According to GGA-PBEsol, Cd₃ZnTe₃Se (Cm) has an E_form of -0.43 eV atom⁻¹.
At the GGA-PBEsol level, ZrPdSn (100) (Pnma) (thickness t = 13.0 Å) shows a N(E) within ~0.2 eV of E_F of 0.560 states/eV per atom.
According to HISS, MgCdS₂ (Pmc2₁) has a calculated widest DOS gap near the Fermi level E_F of 3.748 eV and a calculated ε(lowest unoccupied) − ε(highest occupied) of 3.748 eV.
At the r²SCAN level, KTcO₃ (001) (P2₁/m) (thickness t = 13.0 Å) (remark: doubtful: it includes the strain energy of another functional's geometry) shows a surface energy γ of 0.13 J/m2.
According to r²SCAN, Cu₃AgGe₄P₄S₄ (R3m) has a calculated density of 4.494 g cm⁻³, a mean nearest-neighbour distance of 2.234 Å, a cell length a of 7.573 Å, a lattice parameter c of 18.77 Å, a mean bond length at the Cu site for 4-fold coordination of 2.280 Å and a mean bond length at the Ag site for 4-fold coordination of 2.425 Å.
At the GGA-PBEsol level, the Vac(Se)× defect in cesium hexachloroselenate(IV) (Cs₂SeCl₆) (Fm3̄m) (36 atoms/cell) shows a calculated widest DOS gap near the Fermi level E_F of 0.705 eV and a calculated ε(lowest unoccupied) − ε(highest occupied) of 0.705 eV.
According to r²SCAN, YPdZnGe₂ (I4̄m2) has a N(E) within ~0.4 eV of E_F of 0.207 states/eV per atom.
According to r²SCAN, the Si(In) defect (site 1 of 3) in In₅Sn₃ (P4/mmm) (1 out of 20) has a N(E) within ~0.4 eV of E_F of 0.461 states/eV per atom.
At the r²SCAN level, In substituting for Sn in Y3SnC (Pm-3m) (1 in 8) shows an energy of substitution of 0.28 eV.
According to mBEEF, Ag3Cu4 (R-3m) (remark: doubtful: it includes the strain energy of another functional's geometry) has an E_form of 0.10 eV atom⁻¹.
At the LDA level, V₃Al (110) (P4/mmm) (thickness t = 8.6 Å) shows a work function Φ of 5.06 eV.
According to SCAN, the Pb(Sn) defect in AZTS (Ag₂ZnSnS₄) (I4̄) (1 out of 4) (remark: doubtful: it includes the strain energy of another functional's geometry) has an energy of substitution of 1.08 eV.
At the HSE06+D3 level, an atomically thin sheet of nickel phosphorus triselenide (NiPSe₃) (R3̄) (2L) (remark: not the ground state) shows a largest single-site spin moment (m_max) of 1.480 μ_B.
At the HSE level, Rb₂Al₃ (I4/mmm) shows a calculated band gap of 0.36 eV.
According to r2SCAN+D3(BJ)-ATM, a neutral H interstitial in TiW (R3) (32-atom cell, W-rich) (remark: doubtful: it includes the strain energy of another functional's geometry) has a formation energy E_f of -0.75 eV.
At the r²SCAN level, TaWN (100) (P4/nmm) (thickness t = 4.6 Å) shows a surface energy γ of 3.58 J/m2.